{"formula": "Y3PdIn5", "sg": "P-62m", "case": "+1.5% strain applied along the [1-100] axis", "xc": "DFT (r2SCAN)", "mean transverse strain ε_trans [%]": -0.405}
{"formula": "LiYTi2O6", "sg": "R3", "case": "+0.5% strain applied along the [11-20] axis", "xc": "hybrid DFT (HSE06)", "mean transverse strain ε_trans [%]": -0.150}
{"formula": "Ta8Hg", "sg": "I4/mmm", "case": "+0.8% strain applied along the [110] axis", "xc": "DFT (r2SCAN)", "mean transverse strain ε_trans [%]": -0.261}
{"formula": "ordered Mg0.5Zn0.5O", "sg": "P3m1", "case": "+1.5% strain applied along the [11-20] axis", "xc": "DFT (r2SCAN)", "mean transverse strain ε_trans [%]": -0.571}
{"formula": "Ti2Co5NiAl4", "sg": "I4/mmm", "case": "+1.5% strain applied along the [001] axis", "xc": "DFT (r2SCAN)", "mean transverse strain ε_trans [%]": -0.589}
{"formula": "Ag3In", "sg": "I4/mmm", "case": "-1.6% strain applied along the [001] axis", "xc": "DFT (r2SCAN)", "mean transverse strain ε_trans [%]": 0.719}
{"formula": "Fe2Co2Al3Si", "sg": "P4/mmm", "case": "+2% strain applied along the [001] axis", "xc": "DFT (PBEsol)", "mean transverse strain ε_trans [%]": -0.577}
{"formula": "O3-type NaCoO2", "case": "-1% strain applied along the [1-100] axis", "xc": "DFT (PBEsol)", "mean transverse strain ε_trans [%]": 0.261}
{"formula": "infinite-layer LaNiO2", "case": "+1.6% strain applied along the [001] axis", "xc": "DFT (r2SCAN)", "mean transverse strain ε_trans [%]": -0.303}
{"formula": "Y3PdZn2", "sg": "P4/mmm", "case": "-1.2% strain applied along the [001] axis", "xc": "DFT (r2SCAN)", "mean transverse strain ε_trans [%]": 0.374}
{"formula": "Cs2GeCl5Br", "sg": "I4mm", "case": "-1.5% strain applied along the [001] axis", "xc": "hybrid DFT (HSE06)", "mean transverse strain ε_trans [%]": 0.471}
{"formula": "Sr2RuFeO6", "sg": "C2/m", "case": "+0.5% uniaxial strain along [100]", "xc": "hybrid DFT (HSE06)", "mean transverse strain ε_trans [%]": -0.132}
{"formula": "Gd3S2F4", "sg": "I4/mmm", "case": "+1.5% strain applied along the [001] axis", "xc": "DFT (PBEsol)", "mean transverse strain ε_trans [%]": -0.392}
{"formula": "Ca2HfBiO6", "sg": "R3", "case": "+1% strain applied along the [1-100] axis", "xc": "DFT (r2SCAN)", "mean transverse strain ε_trans [%]": -0.347}
{"formula": "wurtzite CdO", "case": "+2% strain applied along the [11-20] axis", "xc": "DFT (PBEsol)", "mean transverse strain ε_trans [%]": -0.985}
{"formula": "WRu2Ni3Al4", "sg": "P4mm", "case": "+1% strain applied along the [110] axis", "xc": "DFT (r2SCAN)", "mean transverse strain ε_trans [%]": -0.254}
{"formula": "Hf6CoSe2", "sg": "P-62m", "case": "+1.6% uniaxial strain along [1-100]", "xc": "DFT (r2SCAN)", "mean transverse strain ε_trans [%]": -0.456}
{"formula": "Ta2W4Mo", "sg": "R-3m", "case": "-2.4% strain applied along the [0001] axis", "xc": "DFT (r2SCAN)", "mean transverse strain ε_trans [%]": 0.805}
{"formula": "Ag4Cu3Al", "sg": "I4/mmm", "case": "+1.2% strain applied along the [001] axis", "xc": "DFT (r2SCAN)", "mean transverse strain ε_trans [%]": -0.465}
{"formula": "PbGe4SiN8", "sg": "I-4", "case": "+1.6% strain applied along the [001] axis", "xc": "hybrid DFT (HSE06)", "mean transverse strain ε_trans [%]": -0.584}
{"formula": "Al4ZrTi2O12", "sg": "R-3", "case": "-1.5% strain applied along the [11-20] axis", "xc": "DFT (r2SCAN)", "mean transverse strain ε_trans [%]": 0.459}
{"formula": "Au8In", "sg": "I4/mmm", "case": "-2.25% uniaxial strain along [110]", "xc": "DFT (r2SCAN)", "mean transverse strain ε_trans [%]": 1.104}
{"formula": "ZrCr6Ge6", "sg": "P6/mmm", "case": "-0.75% uniaxial strain along [0001]", "xc": "DFT (r2SCAN)", "mean transverse strain ε_trans [%]": 0.159}
{"formula": "SnPb4Se5", "sg": "R-3m", "case": "+1.2% strain applied along the [1-100] axis", "xc": "DFT (r2SCAN)", "mean transverse strain ε_trans [%]": -0.366}